Computed values

CaCu₂Ga₄Ni [R3̄m] | r²SCAN | width of hyperbolic range 0.58 eV | mean interband ε2 from 800 to 2500 nm 26
BaCINO [Pnma] | r²SCAN | energy of formation -1.5 eV/atom
O₈S₂SnTl [R3̄] | r²SCAN | energy of formation -1.4 eV/atom
Cl₆Cs₃U [P2₁/c] | HSE | sizes of the largest moments within atomic spheres (U) 2.72 μB
Cl₄ORbV [C2] | r²SCAN+rVV10 | energy above hull 0.0 meV/atom | cohesive energy 3.88 eV/atom | density 2.91 g/cm³
F₆KNaPb [P3̄1c] | r²SCAN | hole mass (along c) 32 m_e
AuCa₃N [Pnma] | r²SCAN | absorption of a small sphere in water (400 to 700 nm) 19 μm²/μm³ | absorption of a small sphere in water (700 to 1350 nm) 24 μm²/μm³
Cd₂K₂STe₂ [C2/m] | r²SCAN+rVV10 | energy above hull 4 meV/atom | cohesive energy 2.75 eV/atom | density 4.31 g/cm³ | formation energy with spin-orbit coupling -0.949 eV/atom
SrMn3(BO3)4 [C2] | HSE | sizes of the largest moments within atomic spheres (Mn) 3.27 μB
C₁₃H₁₂O₂ [P1̄] | r²SCAN+rVV10 | electron mass (at 11° from a) 1.1 m_e | electron mass (at 13° from b) 3.3 m_e | electron mass (at 11° from the normal to the ab plane) 7.3 m_e
C₁₆H₁₀BrNO₂ [P1̄] | r²SCAN | r2SCAN gap without the coupling 2.47 eV
ZrHI3 [Ima2] | r²SCAN+rVV10 | volume 42 Å³/atom